Calculations on a C atom (in C16H40N4Ta; bonded to N and 3 C) of reacted Ta(NtBu)(NEt2)3 (turned into C16H40N4Ta (with H from the slab, on O)) on hydroxylated m-HfO2(-111) with terminal and bridging OH coverages of 2.3 and 2.3 nm⁻² (areal coverage of 0.57 per square nanometer) with PBEsol ΔSCF on r2SCAN+rVV10 geometries (remark: not checked against measurements; other products may be lower) yield a core-level C 1s binding-energy shift (relative to C bonded to N and 3 C in gaseous Ta(NtBu)(NEt2)3) of -0.10 eV.